First-principles data

[TASK] interstitial H at the interfaces of SiO2 on both polar surfaces of Al0.25Ga0.75N, Al0.25Ga0.75N side of interface 2, 2.6 Å in, N face (000-1) against SiO2, bonds to 1 N when q = +1, to 3 Al when q = -1 (remark: one site in one model; the H stays a proton, with its electrons on the stack's own atoms; its depth differs with its charge; the same calculation in HSE06 missed its lab check): U_eff (q = 0) = -1.69 eV
[HISS] O_i near the SiO2/4H-SiC(1-100) interface, within amorphous SiO2, 0.1 Å off interface 2, attached to 3 Si in charge state q = +2, to 2 Si in charge state q = -2 (remark: one site in one model; includes a wider rearrangement of the stack; its rebonding leaves an atom further out short of a bond; the defect moves or rebonds away from this site; the same calculation in HSE06 missed its lab check): U_eff (q = 0) = 2.29 eV
[r²SCAN] Si on Hf's site near the interface of monoclinic HfO2(001) on amorphous SiO2, 3.9 Å into monoclinic HfO2 from interface 1, site bonded to 7 O (remark: one site in one model; includes a wider rearrangement of the stack; the same calculation in HSE06 missed its lab check): U_eff (q = 0) = 3.38 eV